When H atom transfer from adsorbed CH2NH2 to the Al-terminated Al3Ta(110) surface, leaving CHNH2* is calculated with rev-vdW-DF2 (remark: this method missed its lab check), the activation energy (Ea) relative to the adsorbed reactant state is 1.51 eV.